{"formula": "(NH2 + H)/AlN(10-10) at full coverage (one NH2 atop each surface Al, one H atop each surface N)", "case": "band of the scissor of NH2 bonded to Al (2 modes per cell) at the reacting site after the step N-H* + Hf(NMe2)4 → N-Hf(NMe2)3* + HNMe2, 0.9 nm² cell", "xc": "r²SCAN+rVV10", "remark": "not checked against measurements; noisy force constants; the product may have lower forms", "infrared intensity (per cell, field normal to the surface) [km/mol]": 17}
{"formula": "8-formula-unit anatase TiO2 cell containing 1 Sr_Ti and 1 oxygen vacancy (V_O)", "case": "lowest arrangement found, stress-free, space group P1, the ideal anatase cell's axes a ≤ b", "xc": "DFT-LDA", "remark": "the same calculation in PBEsol on the r2SCAN+rVV10 structure missed its lab check; the anatase cell is probably only metastable; the anatase cell is partly reconstructed", "optical permittivity along a": 5.87, "optical permittivity along b": 5.28, "optical permittivity along c": 5.60}